| formula | system | method | remark | result |
|---|---|---|---|---|
| bare CoSi$_2$(111) slab whose topmost trilayer is Si–Co–Si | surface Co atom (bonded to 7 Si, and to Cl of the adsorbate; 0.5 Å below the adsorbate-free surface's top heavy atom) beside reacted SiH2Cl2 (split into ClH2Si (on Co and Si) and Cl (on Co and Si)), coverage = 0.91/nm2 | r²SCAN on r²SCAN+rVV10 geometries | other products may be lower | Bader charge of Co (ground state) -0.80 e; Bader charge of Co (with the core hole, counting its charge) -0.55 e |
| clean (0001) surface of cobalt | surface Co atom (bonded to 9 Co, and to Cl of the adsorbate; 0.1 Å above the adsorbate-free surface's top heavy atom; one of 5 alike) beside the adsorbed product of the step MoO2Cl* → MoO2* + Cl* (earlier: MoO2Cl2 dissociates at its bond to Cl), coverage = 1.19/nm2 | r²SCAN on r²SCAN+rVV10 geometries | the product may have lower forms | Bader charge of Co (ground state) 0.16 e; Bader charge of Co (with the core hole, counting its charge) 0.02 e; local spin moment of Co (ground state) 1.89 μB; local spin moment of Co (with the core hole) 0.54 μB; range of the initial-state Co 2p3/2 shifts over the like atoms (highest less lowest) 0.06 eV |